columbium carbide (NbC) in #225, Os in an interstitial position (Os_{i}) by r2SCAN -> Bader charge on Os 0.11 e, magnetic moment on the Os atom 0 μ_B, Ω_rel 25.6 Å^3, shortest Os-C interatomic distance 1.97 Å, shortest Os-Nb interatomic distance 2.23 Å